Computed values

## W2RhAl5 (space group P4/mmm)
PET-OMat-S (machine-learned potential) results
wavenumber of the lowest-lying optical phonon at the Brillouin zone centre (negative if imaginary): 73.12 cm⁻¹

## TaIrRh2 (space group P4/mmm)
PBE results
volume: 14.9 Å³/atom

## D022-TiGa3 (space group I4/mmm)
PET-OMat-S (machine-learned potential) results
wavenumber of the lowest-lying optical phonon at the Brillouin zone centre (negative if imaginary): 94.31 cm⁻¹

## Cs4H3F (space group Pm-3m)
PBEsol results
bulk modulus B: 13 GPa

## zinc-blende ZnSe (space group F-43m), at 2 GPa
PBEsol results
calculated band gap: 1.35 eV
experiment: ZnSe (F-43m) at ambient pressure: band gap 2.7 eV (bulk)

## Ta2MoCN2 (space group Amm2)
r²SCAN results
DOS within ~0.2 eV of EF: 0.163 states/eV per atom
Hill shear modulus: 188.8 GPa
VRH Young's modulus: 473.5 GPa
Poisson's ratio (Voigt–Reuss–Hill average): 0.254
longitudinal sound velocity vl (polycrystalline): 6.865 km s⁻¹
aggregate shear-wave velocity VS: 3.941 km s⁻¹

## NbRu2Al (space group Fm-3m), under 6 GPa
PET-OMAD-S (machine-learned potential) results
Hill shear modulus: 134.6 GPa
VRH Young's modulus: 343.6 GPa
C11: 437.2 GPa
C12: 165.5 GPa
C44: 133.8 GPa
Poisson's ratio (Voigt–Reuss–Hill average): 0.276

## rocksalt AgCl
PBE results
calculated band gap: 0.90 eV
experiment: band gap 3.3 eV (rock-salt, indirect)